Q: What does HSE06 hybrid DFT give for Ca replacing Al paired with Mg replacing Al in 2H-aluminum nitride (charge -1, spin 1/2, about Cs symmetry, nucleus: Ca with 5 N at 2.18 to 2.89 Å, part of the defect, 2.19 Å from the atom with the most spin) (remark: the isotropic part lacks core polarization)?
A: The ⁴³Ca principal hyperfine constant A1 (smallest in magnitude) is -12.4 MHz, the ⁴³Ca hyperfine tensor eigenvalue of intermediate absolute value is -12.6 MHz and the ⁴³Ca principal hyperfine constant A3 (largest in magnitude) is -37.8 MHz.